Simulation summary

Crystal, Space group, Case, Functional, Lattice thermal conductivity [W/(m K)], Isotopically pure lattice thermal conductivity [W/(m K)], Lattice thermal conductivity in 100 nm grains [W/(m K)], Lattice thermal diffusivity [mm²/s], Isochoric heat capacity [MJ/(m³ K)], Heat capacity weighted anharmonic linewidth percent of frequency
SrNiPuO6, C2/c, at 300 K, r²SCAN+U, 4.6, 4.6, 3.2, 2.0, 2.31, 1.8